Computed values

[DFT-HSE06] GeHfMo (space group Pnma), +1.5% strain along [010], no Poisson relaxation: average DOS within approximately ±0.4 eV of the Fermi level = 0.324 states/eV per atom, strain energy = 2.866 meV atom⁻¹, stress along the uniaxial loading direction (positive for tension) = 3.612 GPa
[AM05] HfTaNbC3 (space group P4mm): average DOS within approximately ±0.4 eV of the Fermi level = 0.301 states/eV per atom
[HISS] FeGaInMn (space group Pmmm): average DOS within approximately ±0.4 eV of the Fermi level = 0.260 states/eV per atom, spin polarization near EF = -0.39 %, largest local spin magnetic moment μ_spin = 4.330 Bohr magnetons
[DFT-PBEsol] As6Ge3MgZn2 (space group C2): average DOS within approximately ±0.4 eV of the Fermi level = 0.130 states/eV per atom, GH = 30.70 GPa, E_VRH = 79.34 GPa, Poisson's ratio (Hill) = 0.292, speed of sound (longitudinal, polycrystalline) = 4.605 km s⁻¹, transverse elastic wave velocity in the polycrystal = 2.496 km s⁻¹
[SOGGA] C3PbSi3Sn (space group Pm): average DOS within approximately ±0.4 eV of the Fermi level = 0.263 states/eV per atom
[HSEsol] Hf2Ni5RuZr4 (space group I4mm): average DOS within approximately ±0.4 eV of the Fermi level = 0.693 states/eV per atom
[DFT-r2SCAN] FeTe (space group P63/mmc) (remark: doubtful: the run may have ended in a false, metastable or unconverged electronic or spin state): average DOS within approximately ±0.4 eV of the Fermi level = 0.961 states/eV per atom, spin polarization near EF = -50.30 %, maximum zone-centre vibrational frequency of the computational cell = 178.4 1/cm
[vdW-DF-C09] NbAu (space group P4/mmm): average DOS within approximately ±0.4 eV of the Fermi level = 0.869 states/eV per atom
[mBEEF] AgBi2Pt (space group P-3m1): average DOS within approximately ±0.4 eV of the Fermi level = 0.348 states/eV per atom
[SG4] Au8NbPt2Ta (space group C2/m), cell parameters taken from TaNbPt2Pd8: average DOS within approximately ±0.4 eV of the Fermi level = 0.633 states/eV per atom
[DFT-HSE06] eta-AuSn4 (space group Ccce): average DOS within approximately ±0.4 eV of the Fermi level = 0.373 states/eV per atom
[DFT-PBEsol] BiSbSe6Sn3 (space group P312): average DOS within approximately ±0.4 eV of the Fermi level = 0.169 states/eV per atom, GH = 18.75 GPa, E_VRH = 48.88 GPa, maximum zone-centre vibrational frequency of the computational cell = 163.7 1/cm, Poisson's ratio (Hill) = 0.303, speed of sound (longitudinal, polycrystalline) = 3.273 km s⁻¹